{"compound": "O3-LiMoO₂", "system": "(101̄0) face, 5.6 Å thick film", "method": "r2SCAN", "work function Φ [eV]": 4.23}
{"compound": "Ba₅Ga₂Bi₅", "space_group": "C2/m, monoclinic", "system": "(110) face, 13.4 Å thick film", "method": "PBEsol", "work function Φ [eV]": 3.03}
{"compound": "BaScSn", "space_group": "P4/nmm, tetragonal", "system": "(100) face, 7.4 Å thick film", "method": "r2SCAN+rVV10", "work function Φ [eV]": 3.08}
{"compound": "IrSn4", "space_group": "P4/nbm", "system": "(100) surface, 6.3 Å film", "method": "r2SCAN", "remark": "doubtful", "work function Φ [eV]": 4.27}
{"compound": "HfGe₂BiO₈", "system": "(100)-oriented film, around 10 angstroms thick, outermost oxygen swapped out for sulfur", "method": "r2SCAN", "work function Φ [eV]": 6.43}
{"compound": "HgSb₂", "system": "(110)-oriented film, around 10 Å in thickness", "method": "PBEsol", "work function Φ [eV]": 4.35}
{"compound": "MgLaCuGa₂", "space_group": "I4̄m2, tetragonal", "system": "(100) face, 8.5 Å thick film", "method": "r2SCAN", "work function Φ [eV]": 3.15}
{"compound": "Mn₂CoZn", "space_group": "P4mm, tetragonal", "system": "(110) face, 4.0 Å thick film", "method": "HSE06", "remark": "doubtful", "work function Φ [eV]": 4.20}
{"compound": "Y₄PtIn₃", "system": "(110)-oriented film, thickness: approx. 10 Å, indexing: ordered cell, substitution: Sc for outermost Y", "method": "PBEsol", "work function Φ [eV]": 3.80}
{"compound": "Sc5Ru4Ga", "space_group": "P4/mmm", "system": "(110) surface, 9.1 Å film", "method": "HSE06", "work function Φ [eV]": 3.97}
{"compound": "TiAg₂Al", "system": "(110)-oriented film, around 8 angstroms thick, outermost titanium swapped out for tungsten", "method": "rMS-RPBEl", "work function Φ [eV]": 4.33}
{"compound": "Ca3Pt4Si2", "space_group": "C2/m", "system": "(010) surface, 8.5 Å film", "method": "vdW-DF-cx", "work function Φ [eV]": 3.74}